Simulation summary

Crystal & Symmetry & System & Functional & Remark & Result \\
\hline
GeSnS2Se2 & P3m1 & - & r2SCAN & - & directionally averaged hole effective mass (harmonic mean) 0.484 m_e \\
PbAg2SbI & P3m1 & - & rev-vdW-DF2 & - & directionally averaged hole effective mass (harmonic mean) 0.279 m_e; Voigt–Reuss–Hill shear modulus 6.71 GPa; polycrystalline Young's modulus (Hill) 18.87 GPa; second-order elastic constant C11 49.84 GPa; second-order elastic constant C12 26.49 GPa \\
MoW3S4Se4 & P3m1 & - & PBE+D3(BJ) & - & directionally averaged hole effective mass (harmonic mean) 0.826 m_e \\
Ga2YBN4 & P3m1 & at the lattice parameters of ScGa2BN4 & r2SCAN & - & directionally averaged hole effective mass (harmonic mean) 0.685 m_e \\
LaScO3 & P3m1 & - & WC & - & directionally averaged hole effective mass (harmonic mean) 1.890 m_e \\
Ga2Y3N5 & C2/m & - & PBEsol & - & directionally averaged hole effective mass (harmonic mean) 0.490 m_e \\
SnGeHf2O6 & - & nanosheet, +1.5% equibiaxial in-plane strain & SCAN & - & directionally averaged hole effective mass (harmonic mean) 1.299 m_e \\
NbAu3Se4 & P-43m & - & PBE & - & directionally averaged hole effective mass (harmonic mean) 0.440 m_e; Voigt–Reuss–Hill shear modulus 16.57 GPa; polycrystalline Young's modulus (Hill) 42.22 GPa; second-order elastic constant C11 61.82 GPa; second-order elastic constant C12 15.77 GPa \\
W3MoSe4Te4 & Cm & - & optB88-vdW & - & directionally averaged hole effective mass (harmonic mean) 1.177 m_e \\
PbHf2SiO8 & P3m1 & - & PBEsol & doubtful & directionally averaged hole effective mass (harmonic mean) 5.987 m_e \\
Al3ScN4 & Cm & under biaxial strain of -1% in the (100) plane & vdW-DF2 & - & directionally averaged hole effective mass (harmonic mean) 3.247 m_e \\
rhombohedral AlBiO3 & - & under biaxial strain of -3% in the (0001) plane & PBEsol & - & directionally averaged hole effective mass (harmonic mean) 1.885 m_e; ⟨σ∥⟩ (tension positive) -13.45 GPa \\